DFT results

Q: What does ωB97M-V/SMD//B3LYP-D4 give for the aqueous Si(NH2)(OH)2-OSiH3 + H3PO4 + H3O⁺ reaction (Si–O cleavage, silicon oxynitride cluster model) (associative route in 1 M pre-associated etchant with 3 extra explicit solvent waters) (remark: this method missed its lab check)?
A: The G_rel of the reactant complex (RC) at 25 °C, with the infinitely separated reactants set to zero is -7.3 kJ/mol, the Gibbs free energy of the first transition state (Si-O bond formation) relative to the separated reactants at 25 °C is 18.5 kJ/mol, the G_rel of the 1st intermediate (adduct, T = 25 °C, referenced to separated reactants) is -1.1 kJ/mol, the Gibbs energy of the Si–O bond-forming transition state (TS2) at 25 °C measured from the reactants at infinite separation is 36.3 kJ/mol, the relative Gibbs energy of the adduct INT2 (25 °C, separated reactants as zero) is 0.4 kJ/mol and the ΔG(separated reactants → H-transfer TS3) at 25 °C is 0.7 kJ/mol.

Task: estimate the r2SCAN-D4/SMD//B3LYP-D4 result for the aqueous cleavage of the Si-N bond of Si(NH2)2-NH in the ring Si(NH2)2NH(SiH2NH)3 (a cluster model of silicon nitride) by F⁻ (3 further explicit waters, etchant at 1 mol/L, associative path) (remark: this method missed its lab check).
Answer: G_rel of the reactant complex (RC) at 25 °C, with the infinitely separated reactants set to zero 18.9 kJ/mol, Gibbs free energy of the first transition state (Si-F bond formation) relative to the separated reactants at 25 °C 66.1 kJ/mol, G_rel of the 1st intermediate (adduct, T = 25 °C, referenced to separated reactants) 28.4 kJ/mol, ΔG of TS2 vs. separated reactants (H transfer, 25 °C) 73.0 kJ/mol, relative Gibbs energy of the adduct INT2 (25 °C, separated reactants as zero) 72.7 kJ/mol and Gibbs energy of the third reaction intermediate (adduct) minus the summed Gibbs energies of the individual reactants at 25 °C 73.0 kJ/mol

Q: What does ωB97M-V/C-PCM//B3LYP-D4 give for the Ge–Ge bond-breaking reaction between water and GeH2(OH)-GeH3 (a cluster representing germanium) under aqueous conditions with NH3 as the assisting species (with 3 extra explicit water molecules and 1 M etchant, via an associative route) (remark: this method missed its lab check)?
A: The G_rel of the reactant complex (RC) at 25 °C, with the infinitely separated reactants set to zero is 27.1 kJ/mol, the G_rel of the 1st intermediate (adduct, T = 25 °C, referenced to separated reactants) is 55.6 kJ/mol, the G(TS2) − G(separated reactants) for the Ge–Ge bond-breaking step at 25 °C is 101.8 kJ/mol, the ΔG(separated reactants → Int2) at 25 °C, with the bond cleaved and a new substituent on the central atom is 87.9 kJ/mol, the ΔG(separated reactants → H-transfer TS3) at 25 °C is 114.6 kJ/mol and the relative Gibbs energy of the post-reaction complex (25 °C, separated reactants as zero) is 15.0 kJ/mol.

Task: estimate the ωB97M-V/SMD//B3LYP-D4 result for HF2⁻-induced splitting of Ge(SiH3)(OH)2-SiH3 (SiGe model cluster) at its Ge–Si bond under aqueous conditions (with 6 extra explicit water molecules and 1 M etchant, via an associative route) (remark: this method missed its lab check).
Answer: G_rel of the reactant complex (RC) at 25 °C, with the infinitely separated reactants set to zero 18.1 kJ/mol, G_rel of the 1st intermediate (adduct, T = 25 °C, referenced to separated reactants) 37.5 kJ/mol, ΔG_TS2 relative to the free reactants (Ge-Si breaking, T = 25 °C) 140.1 kJ/mol, ΔG(separated reactants → Int2) at 25 °C, with the bond cleaved and a new substituent on the central atom 134.1 kJ/mol, ΔG(TS3, 2 H transfers) vs. separated reactants at 25 °C 136.6 kJ/mol and relative Gibbs energy of the post-reaction complex (25 °C, separated reactants as zero) -9.6 kJ/mol

Q: What does ωB97M-V/SMD//B3LYP-D4 give for HF2⁻/NH4⁺ etching of the Si-H bond of SiF3-H in water (associative route in 1 M pre-associated etchant with 3 extra explicit solvent waters) (remark: this method missed its lab check)?
A: The G_rel of the reactant complex (RC) at 25 °C, with the infinitely separated reactants set to zero is 30.6 kJ/mol, the G_rel of the 1st intermediate (adduct, T = 25 °C, referenced to separated reactants) is 13.3 kJ/mol, the Gibbs energy of the Si–F bond-forming transition state (TS2) at 25 °C measured from the reactants at infinite separation is 19.8 kJ/mol, the relative Gibbs energy of the adduct INT2 (25 °C, separated reactants as zero) is -5.1 kJ/mol, the Gibbs energy of the third reaction intermediate (adduct) minus the summed Gibbs energies of the individual reactants at 25 °C is -21.5 kJ/mol and the free energy of the fourth TS referenced to the isolated reactants, Si-F forming, H transferred, T = 25 °C is 1.5 kJ/mol.

Task: estimate the LC-ωPBE-D3(BJ)/SMD//B3LYP-D4 result for the breaking of the Si-O bond in a cluster model of SiO2, SiF3-OSiH3, on reaction with H3PO4 in the aqueous phase (with 4 extra explicit water molecules and 1 M etchant, via an associative route) (remark: this method missed its lab check).
Answer: G_rel of the reactant complex (RC) at 25 °C, with the infinitely separated reactants set to zero 18.8 kJ/mol, Gibbs free energy of the first transition state (Si-O bond formation) relative to the separated reactants at 25 °C 21.5 kJ/mol, G_rel of the 1st intermediate (adduct, T = 25 °C, referenced to separated reactants) -1.0 kJ/mol, Gibbs energy of the Si–O bond-forming transition state (TS2) at 25 °C measured from the reactants at infinite separation 30.8 kJ/mol, relative Gibbs energy of the adduct INT2 (25 °C, separated reactants as zero) 3.0 kJ/mol and Gibbs energy of the third reaction intermediate (adduct) minus the summed Gibbs energies of the individual reactants at 25 °C 13.8 kJ/mol

Task: estimate the ωB97M-V/SMD//B3LYP-D4 result for the aqueous oxidation of the Si-H bond of SiH2(GeH3)-H (a cluster model of SiGe) by H2O2 with NH3 (3 further explicit waters, etchant at 1 mol/L, its parts already together, multistep oxidation) (remark: this method missed its lab check).
Answer: G_rel of the reactant complex (RC) at 25 °C, with the infinitely separated reactants set to zero 26.3 kJ/mol, Gibbs free energy of the first transition state (Si-O bond formation) relative to the separated reactants at 25 °C 58.5 kJ/mol, free energy of the adduct intermediate relative to the isolated reactants at 25 °C 54.3 kJ/mol, free energy of the second transition state (formation of the H-O bond with cleavage of the Si-H and O-O bonds) with respect to the isolated reactants at 25 °C 113.5 kJ/mol and relative Gibbs energy of the post-reaction complex (25 °C, separated reactants as zero) -390.2 kJ/mol

Task: estimate the PBE0-D3(BJ)/SMD//B3LYP-D4 result for HF2⁻-induced splitting of Si(GeH3)(OH)2-GeH3 (SiGe model cluster) at its Si–Ge bond under aqueous conditions (with 2 extra explicit water molecules and 1 M etchant, via an associative route) (remark: this method missed its lab check).
Answer: G_rel of the reactant complex (RC) at 25 °C, with the infinitely separated reactants set to zero 10.8 kJ/mol, Gibbs free energy of the first transition state (Si-F bond formation) relative to the separated reactants at 25 °C 51.7 kJ/mol, G_rel of the 1st intermediate (adduct, T = 25 °C, referenced to separated reactants) 33.4 kJ/mol, ΔG_TS2 relative to the free reactants (Si-Ge breaking, T = 25 °C) 41.1 kJ/mol, ΔG(separated reactants → Int2) at 25 °C, with the bond cleaved and a new substituent on the central atom 15.3 kJ/mol and ΔG(TS3, 3 H transfers) vs. separated reactants at 25 °C 21.5 kJ/mol

Q: What does r2SCAN-D4/SMD//B3LYP-D4 give for the oxidation by aqueous ClO⁻ of the Si-Si bond at a (100)-like Si(OH)F-Si edge site of the H-terminated Si10 cage model of silicon (explicit solvation by 3 extra waters, 1 molar etchant, oxidation in more than one elementary step) (remark: this method missed its lab check)?
A: The G_rel of the reactant complex (RC) at 25 °C, with the infinitely separated reactants set to zero is 2.9 kJ/mol, the free energy of the adduct intermediate relative to the isolated reactants at 25 °C is -3.1 kJ/mol, the Gibbs energy of the second transition state relative to the separated reactants (Si-O forms, Si-Si breaks and O-Cl breaks, 25 °C) is -6.6 kJ/mol and the relative Gibbs energy of the post-reaction complex (25 °C, separated reactants as zero) is -473.0 kJ/mol.

Q: What does LC-ωPBE-D3(BJ)/SMD//B3LYP-D4 give for aq. Br2 oxidation of Al(OH)2(H2O)-AsH2 (Al-As bond, AlAs cluster model) (explicit solvation by 3 extra waters, 1 molar etchant, oxidation in more than one elementary step) (remark: this method missed its lab check; includes the metal's uptake of water; the metal may hold too few waters)?
A: The G_rel of the reactant complex (RC) at 25 °C, with the infinitely separated reactants set to zero is 1.3 kJ/mol, the ΔG(INT1) relative to the separated reactants, bond intact and no new ligand but water on the metal after oxidant cleavage, 25 °C is -212.8 kJ/mol, the relative Gibbs free energy of intermediate 2 vs. separated reactants, target bond still intact, no new ligand other than water on the metal after oxidant cleavage, at 25 °C is -212.3 kJ/mol, the G_rel of the 3rd TS (Al-As bond-breaking step, T = 25 °C, zero at isolated reactants) is -209.3 kJ/mol and the relative Gibbs energy of the post-reaction complex (25 °C, separated reactants as zero) is -275.6 kJ/mol.

Task: estimate the ωB97M-V/SMD//B3LYP-D4 result for the aqueous cleavage of the W-O bond of WO2(OH)-OWO2OH (a cluster model of WO3) by acid hydrolysis with H3O⁺ (2 further explicit waters, etchant at 1 mol/L, hydrolysis) (remark: this method missed its lab check; includes the metal's uptake of water; the metal may hold too few waters; forms with a further bridge, which can be much lower, were left out).
Answer: G_rel of the reactant complex (RC) at 25 °C, with the infinitely separated reactants set to zero -11.0 kJ/mol and relative Gibbs energy of the post-reaction complex (25 °C, separated reactants as zero) 15.9 kJ/mol

Task: estimate the r2SCAN-D4/SMD//B3LYP-D4 result for the rupture of the Si–F bond on acid (H3O⁺) hydrolysis of Si(OH)3-F in water (with 2 extra explicit water molecules and 1 M etchant, via an associative route) (remark: this method missed its lab check; probably too high, as the hydronium must stay beside the bond).
Answer: G_rel of the reactant complex (RC) at 25 °C, with the infinitely separated reactants set to zero 17.5 kJ/mol, Gibbs free energy of the first transition state (Si-O bond formation) relative to the separated reactants at 25 °C 53.0 kJ/mol, free energy of the adduct intermediate relative to the isolated reactants at 25 °C 52.8 kJ/mol, free energy of the second transition state (Si–F bond breaking and 2 hydrogen transfers) with respect to the isolated reactants at 25 °C 83.0 kJ/mol and relative Gibbs energy of the post-reaction complex (25 °C, separated reactants as zero) 55.1 kJ/mol

Q: What does r2SCAN-D4/SMD//B3LYP-D4 give for the aqueous cleavage of the Sn-O bond of Sn(OH)3-OSn(OH)2CH3 (a cluster model of a tin-oxo resist) by HCl (3 further explicit waters, etchant at 1 mol/L, its parts already together, a path on which the metal first binds the new group) (remark: this method missed its lab check; includes the metal's uptake of water; the metal may hold too few waters; forms with a further bridge, which can be much lower, were left out)?
A: The G_rel of the reactant complex (RC) at 25 °C, with the infinitely separated reactants set to zero is -76.4 kJ/mol and the Gibbs free energy of the first transition state (Sn-Cl bond formation) relative to the separated reactants at 25 °C is -45.7 kJ/mol.